First-principles data

Cs adatom on freestanding 1H-MoS2 (monolayer) with one Mo atom substituted by Re, at the transition state for passing through; r2SCAN+rVV10; nearest-neighbor Cs–Mo distance 2.88 Å; energy cost of deforming the sheet 9.24 eV